Calculated properties

A Cl atom (bonded to Si) of intact adsorbed SiCl4 on bare Ir(111) slab (coverage 0.98 per nm²) was studied in r²SCAN+rVV10 (remark: at best metastable, as a reacted form is lower), where its Cl–Si bond length equals 2.08 angstrom and its perpendicular height above the outermost heavy atom of the adsorbate-free substrate equals 4.5 angstrom. Within DFT (r2SCAN), a Te substitutional paired with a Cl interstitial defect (Te$_{Si}$–Cl$_{i}$) in diamond cubic elemental silicon (charge +1, C1 but nearly Cs symmetry) (remark: may depend on the cell's size and k-points) is found to have a d(Cl–Si) at the defect of 2.072 angstrom and a total spin magnetic moment of 0 μ_B.